Simulation summary

rev-vdW-DF2 gives the band of the scissor of CH2 bonded to O and Ru (one mode per cell) at the reacting site after the step OMe* → H2C=O* + H* (earlier: OMe is adsorbed alone) on bare Ru(0001) (1.0 nm² cell) (remark: such values missed their lab check in r2SCAN+rVV10; the product may have lower forms) a harmonic wavenumber of 1398 cm-1. DD-PBE0 on HSE06 geometries gives the sulfur–vacancy complex (S_O–V_Ga) in beta-Ga₂O₃ (charge 0, spin 1/2, on the Ga site with 4 O at a mean 1.84 Å and the O site with 3 Ga at a mean 1.87 Å, about C1 symmetry, nucleus: S with 1 O at 1.60 Å and 1 Ga at 2.30 Å, part of the defect and with the most spin) (remark: a lower, rearranged state exists) a net spin on the atom (in its Voronoi cell) of 0.562 electrons. DD-RSH-CAM predicts that substitutional tungsten on the antimony site in orthorhombic Sb₂Se₃ [Pnma] (Wyckoff 4c, CN = 5 (Se), d_avg = 2.84 Å) (remark: this charge state isn't settled) has a distance from the W atom to its nearest neighbour, Se (charge -1) of 2.57 Å, a displacement of the W atom from the lattice site (charge -1) of 0.39 Å, a distance from the W atom to its nearest neighbour, Se (charge -2) of 2.57 Å and a displacement of the W atom from the lattice site (charge -2) of 0.27 Å. transition-state theory on r2SCAN+rVV10 gives the reaction Si-O + H2 → Si-H + H-O of one molecule with one Si-O bond in non-crystalline Hf₂Si₂O₅N₂ (local geometry of one bond chosen for a low-lying saddle point: length 1.64 Å, target Si attached to 3 O and 1 N, departing O attached to 1 Si and 2 Hf at 90° and 138° relative to the bond) (remark: not checked against measurements; a learned potential made the glass; other bonds change too; the attacked bond doesn't fully break; no tunnelling or back reaction) a log10 of the prefactor in s⁻¹ (including the zero-point term, 25 °C) of 12.2, a log10 of the prefactor in s⁻¹ (including the zero-point term, 400 °C) of 11.6 and a log10 of the prefactor in s⁻¹ (including the zero-point term, 900 °C) of 11.3. HISS predicts that the molecular O₂ interstitial defect in amorphous InGaO (In/Ga = 1/5) (remark: a learned potential made the glass; not checked against measurements; only 4 of 8 sites gave a value; it may sooner change its charge at most sites; a lower hop is often missed; one hop doesn't show how mobile it is; the sites that gave a value needn't be typical) has a standard deviation over sites beside voids of the lowest single-hop barrier (charge 0, O2 moves to another place) of 0.79 eV. RPBE on rescaled r2SCAN geometries predicts that the W_Mo-H_i pair in Mo [Im3̄m] (108-site cell, 4.80 Å separation, no common host neighbours, H with 4 Mo neighbours) (remark: not checked against measurements) has a binding energy (positive if they attract) of 0.003 eV. r2SCAN molecular dynamics predicts that one impact of a neutral 25 eV Ne atom on pristine W(110) (target at 0 K, bombarded at normal incidence, line of incidence 0.87 Å from W in the surface plane and 0.84 Å from W 2.1 Å beneath it, depth zero at the highest host atom, negative on the vacuum side) (remark: one trajectory, not a mean) has a kinetic energy of the projectile (at 25.1 fs) of 12.59 eV, a kinetic energy of the projectile (at 30.9 fs) of 13.63 eV, a kinetic energy of the projectile (at 41.6 fs) of 17.60 eV, a kinetic energy of the projectile (at 51.4 fs) of 18.79 eV, a kinetic energy of the projectile (at 56.3 fs) of 18.91 eV and a kinetic energy of the projectile (at 65.9 fs) of 18.92 eV. r2SCAN on HSE06 geometries predicts that the zinc–hydrogen complex (Zn_Al–Hᵢ) in AlN (charge +1, spin 1/2, about Cs symmetry, nucleus: N with 4 Al at 1.89 to 1.91 Å, 2.98 Å from the atom with the most spin, mean of 2 alike) (remark: in a test radical the isotropic part was over 25% off the all-electron value) has an isotropic ¹⁴N hyperfine coupling a of 2.79 MHz and an axial ¹⁴N hyperfine coupling b (A∥ = a + 2b) of 2.73 MHz.